Calculated properties

compound; symmetry; system; theory; remark; first plasmon energy Ep (best-conducting or mean polarisation) [eV]
Zr4P3Te; P63/mmc; -; r2SCAN, for the best-conducting or the mean polarisation; above a zero of ε1 at 0.46 eV that is too damped to count; 18.78
NiSbTe; P3m1; wavelength: 633, thickness: 10; PBE, for the best-conducting or the mean polarisation; -; 16.81
cubic SnZnPt; F-43m; wavelength: 633, thickness: 10; PBEsol, for the best-conducting or the mean polarisation; above a zero of ε1 at 2.59 eV that is too damped to count; 14.30
monoclinic Ag4TlTe4; C2/m; -; r2SCAN+rVV10, for the best-conducting or the mean polarisation; above a zero of ε1 at 2.46 eV that is too damped to count; 11.11
Li2Cd2In; R-3m; -; r2SCAN, for the best-conducting or the mean polarisation; -; 9.32
PtSn4-type Sn4Ir; -; -; r2SCAN, for the best-conducting or the mean polarisation; -; 15.07
cubic GaZnLi2; F-43m; -; r2SCAN, for the best-conducting or the mean polarisation; -; 2.29
tetragonal ThSbTe; P4/nmm; -; r2SCAN, for the best-conducting or the mean polarisation; -; 16.26